HSE predicts that rhombohedral Fe2LaSi in R-3m, No. 166 (remark: doubtful) has a bulk modulus K of 74 GPa.

SevenNet-0 (machine-learned potential) gives Sc3Ru2Pt in P4/mmm a bulk modulus K of 156 GPa.

MACE-MPA-0 (machine-learned potential) predicts that V4CrFe3 in C2 has a bulk modulus K of 185 GPa.

HSE gives tetragonal PtBaK2O4 in I-4m2, No. 119 a bulk modulus K of 59 GPa.

PET-OMat-S (machine-learned potential) gives cubic AgAuScY in F-43m, No. 216 a bulk modulus K of 78 GPa.

PET-OMat-S (machine-learned potential) predicts that hexagonal Sr3Na3AsSb2 in P-62m, No. 189 has a bulk modulus K of 30 GPa.

PET-OMat-S (machine-learned potential) predicts that tetragonal AlIr2TaCa in I-4m2, No. 119 has a bulk modulus K of 135 GPa.

SevenNet-l3i5 (machine-learned potential) gives orthorhombic LiSi2As3 in Imm2, No. 44 a bulk modulus K of 59 GPa.

PET-OMAD-S (machine-learned potential) gives In4PAs2Sb in P-42m a bulk modulus K of 52 GPa.

MACE-MPA-0 (machine-learned potential) predicts that tetragonal Zn3Ni2Rh in P4/mmm, No. 123 has a bulk modulus K of 145 GPa.

SevenNet-l3i5 (machine-learned potential) gives tetragonal Ga3AlFe4Ge4 in I4mm, No. 107 a bulk modulus K of 108 GPa.

PBEsol+D3(BJ) predicts that cubic SnSr6SiO2 in Fm-3m, No. 225 has a bulk modulus K of 57 GPa.

GGA-PBEsol predicts that orthorhombic Ru4ZrTi3 in Pmmm, No. 47 has a bulk modulus K of 222 GPa.

MACE-MPA-0 (machine-learned potential) gives triclinic MgSb4O8 in P-1, No. 2 a bulk modulus K of 75 GPa.

GGA-PBEsol predicts that tetragonal HgAu2SiTe4 in I-42m, No. 121 has a bulk modulus K of 55 GPa.

MACE-MPA-0 (machine-learned potential) gives monoclinic copper selenite in P21/m, No. 11 a bulk modulus K of 77 GPa.

GGA-PBEsol predicts that orthorhombic SnNi4La in Cmmm, No. 65 has a bulk modulus K of 138 GPa.

BEEF-vdW gives tetragonal Ga2MgGeN4 in I-42m, No. 121 a bulk modulus K of 156 GPa.

PET-OMAD-S (machine-learned potential) gives rhombohedral CdHgSTe in R3m, No. 160 a bulk modulus K of 46 GPa.

MACE-MPA-0 (machine-learned potential) gives Co2Al2SnSi in Imma a bulk modulus K of 126 GPa.

r2SCAN+D3(BJ) predicts that trigonal TaSnTiS6 in P3m1, No. 156 has a bulk modulus K of 43 GPa.

PET-MAD-S 1.6 (machine-learned potential) predicts that tetragonal YGeS in P4/nmm, No. 129 has a bulk modulus K of 85 GPa.

GGA-PBEsol predicts that orthorhombic Pd2PtTi in Cmcm, No. 63 has a bulk modulus K of 225 GPa.

GGA-PBEsol gives Mo2SiGe in Pmmm a bulk modulus K of 202 GPa.

GGA-PBEsol gives orthorhombic MgBaS2 in Pmmn, No. 59 a bulk modulus K of 53 GPa.

DFT-LDA gives tetragonal MgKRbGeO4 in I-4, No. 82 a bulk modulus K of 63 GPa.

PET-OMAD-S (machine-learned potential) predicts that tetragonal Mo5W3 in P-4m2, No. 115 has a bulk modulus K of 273 GPa.

PET-MAD-S 1.6 (machine-learned potential) gives KRhS2 in R-3m a bulk modulus K of 72 GPa.

PET-OMat-S (machine-learned potential) predicts that hexagonal ZnAuZr in P63/mmc, No. 194 has a bulk modulus K of 118 GPa.

SevenNet-l3i5+D3(BJ) (machine-learned potential) predicts that trigonal K2RbI3 in P-3m1, No. 164 has a bulk modulus K of 12 GPa.

HSE gives tetragonal AgRuNb2 in P4/mmm, No. 123 a bulk modulus K of 210 GPa.

PET-OMat-S (machine-learned potential) gives La2Ga2Te3Se in Pm a bulk modulus K of 49 GPa.